Simulation summary

| Crystal | Symmetry | Case | Functional | Remark | Substitution energy E_sub [eV] |
|---|---|---|---|---|---|
| Rh5PtAl6 | C2/m | substitutional Ga on the Al site (GaAl) (next to 6 Al, 1 Pt and 7 Rh), substituted fraction x = 1/18 | DFT-HSE06 | doubtful: it includes the strain energy of another functional's geometry | 0.8 |
| D024 TiPd3 | - | substitutional Sn on the Ti site (SnTi) (site 2 of 2), substituted fraction x = 1/12 | DFT-PBEsol | - | 0.5 |
| ZrNbB2 | C2 | substitutional Ga on the B site (GaB) (9-fold site), substituted fraction x = 1/14 | DFT-PBEsol | - | 1.8 |
| Nb4InGaB2 | P-6m2 | Cd substituting for In, 1 in 4 | PET-OMat-S (machine-learned potential) | - | 0.5 |
| Pt4SSe5Te2 | P3m1 | substitutional P on the Se site (PSe) (site 1 of 5), substituted fraction x = 1/15 | DFT-HSE06 | doubtful: it includes the strain energy of another functional's geometry | 0.3 |
| V4GaC2 | Cmcm | In substituting for Ga, 1 in 6 | r2SCAN+SOC | - | 1.6 |
| CdIn2O4 | I4_1/amd | substitutional Nb on the In site (NbIn), substituted fraction x = 1/8 | MACE-MPA-0 (machine-learned potential) | - | -1.8 |
| Y3AlO | R-3m | substitutional Fe on the Al site (FeAl), substituted fraction x = 1/7 | DFT-PBEsol | - | 1.8 |
| Cd2Zn3Te5 | R3m | substitutional Se on the Te site (SeTe) (site 4 of 5), substituted fraction x = 1/20 | SevenNet-l3i5 (machine-learned potential) | - | -0.2 |
| Nb3Au2 | I4/mmm | Ca substituting for Au, 1 in 10 | DFT-r2SCAN | - | 1.2 |
| chalcopyrite ZnSnP2 | I-42d | substitutional Na on the Sn site (NaSn), substituted fraction x = 1/8 | DFT-r2SCAN | - | 1.9 |
| BaIrO3 | C2/c | Sc substituting for Ba (10-fold site), 1 in 6 | DFT-HSE06 | doubtful: the cell isn't fully relaxed | -1.1 |
| Pb6S5Se | Pmmm | Sb substituting for S (site 3 of 3), 1 in 10 | DFT-HSE06 | doubtful: it includes the strain energy of another functional's geometry | 2.2 |
| scheelite-type ZrGeO4 | - | substitutional Fe on the Ge site (FeGe), substituted fraction x = 1/8 | r2SCAN+rVV10 | - | 2.1 |
| Ag2Ga2STe3 | C2 | substitutional Sb on the Te site (SbTe) (site 1 of 2), substituted fraction x = 1/12 | DFT-HSE06 | doubtful: it includes the strain energy of another functional's geometry | 1.3 |
| AgTl3Te2 | P21/c | Cd substituting for Tl (12-fold site), 1 in 12 | r2SCAN+rVV10 | - | 0.9 |
| ZrIr5P | P4/mmm | Nb substituting for Zr, 1 in 4 | DFT-PBEsol | - | 0.3 |
| HfV2MoO10 | Pmn2_1 | substitutional Sn on the vanadium site (Sn_V) (site 2 of 2), substituted fraction x = 1/4 | DFT-PBEsol | - | 6.2 |
| mullite-type Bi2Fe4O9 | - | substitutional F on the O site (FO) (site 3 of 4), substituted fraction x = 1/18 | DFT-r2SCAN | not the ground state | -1.0 |
| CdAs2 | I4_122 | substitutional Cr on the Cd site (CrCd), substituted fraction x = 1/16 | MACE-MPA-0 (machine-learned potential) | - | 1.1 |
| AgCd2InSe4 | I-42m | substitutional Hg on the Ag site (HgAg), substituted fraction x = 1/4 | PET-MAD-S 1.6 (machine-learned potential) | - | 0.3 |
| Zr8Ni3Au | C222 | substitutional Pt on the Ni site (PtNi) (site 1 of 3), substituted fraction x = 1/9 | MACE-MPA-0 (machine-learned potential) | - | -1.4 |
| Hf4AlC2Sb | P-6m2 | As substituting for Sb, 1 in 4 | MACE-MPA-0 (machine-learned potential) | - | -0.6 |
| Sc4Au3Sn | R-3m | substitutional Ge on the Sn site (GeSn), substituted fraction x = 1/4 | MACE-MPA-0 (machine-learned potential) | - | -0.3 |
| K2LiNiF6 | Fm-3m, No. 225 | Rb on the K site, substitution level 1/6 | DFT-r2SCAN | doubtful | 0.1 |
| In4N3P | P3m1 | substitutional Cd on the In site (CdIn) (site 2 of 4), substituted fraction x = 1/16 | DFT-HSE06 | doubtful: it includes the strain energy of another functional's geometry | 1.0 |
| V2Si2O7 | C2/m | substitutional In on the Si site (In_Si), substituted fraction x = 1/6 | DFT-r2SCAN | doubtful | 4.4 |
| Rh2PtIn | I4/mmm | substitutional Ag on the In site (AgIn), substituted fraction x = 1/8 | DFT-r2SCAN | - | 1.8 |
| Ti2PtNiGe2 | P-4m2 | substitutional Bi on the Ge site (BiGe), substituted fraction x = 1/8 | AM05 | doubtful: it includes the strain energy of another functional's geometry | 1.9 |
| orthorhombic LaInO3 | Pnma | substitutional Ca on the La site (CaLa), substituted fraction x = 1/8 | AM05 | doubtful: it includes the strain energy of another functional's geometry | 3.7 |
| AgIn5S4Se4 | P-42m | Al substituting for In (next to 2 S and 2 Se), 1 in 10 | DFT-r2SCAN | - | -0.9 |
| La6AuGa | C2/m | substitutional In on the Ga site (InGa), substituted fraction x = 1/4 | DFT-PBEsol | - | 0.2 |